Computed values

ωB97M-V/SMD//B3LYP-D4 run on 2nd TS for Ga-P cleavage with OH⁻(aq) as the etching species and the Ga(OH)2(H2O)-PH2 cluster standing in for GaP, 2 further explicit waters, etchant at 1 mol/L, hydrolysis; at this point: H transfer finished: intrinsic atomic orbital partial charge on the central gallium atom = 1.35 e, charge of the departing P atom in the intrinsic atomic orbital basis = -0.54 e
ωB97M-V/SMD//B3LYP-D4 run on TS3 (Ga(OH)2(H2O)-SbH2 + HF, Ga–Sb cleavage path, GaSb cluster model, aq.), 3 further explicit waters, etchant at 1 mol/L, a path on which the metal first binds the new group; at this point: H transfer finished: intrinsic atomic orbital partial charge on the central gallium atom = 1.46 e, charge of the departing Sb atom in the intrinsic atomic orbital basis = -0.20 e